First-principles data

compound & system & theory & remark & Bader atomic charge q(Ti) in the electronic ground state [e] & q$_{Bader}$(Ti) with the core hole (hole charge included) [e] \\
\hline
bare C54-TiSi2(001) & surface Ti atom (bonded to 8 Si, and to N of the adsorbate; 0.1 Å above the adsorbate-free surface's top heavy atom) beside intact adsorbed NMe3, coverage 0.64 per nm² & r2SCAN on r2SCAN+rVV10 geometries & the thin slab distorts; the surface is metastable, as it has a lower form & 1.33 & 0.93 \\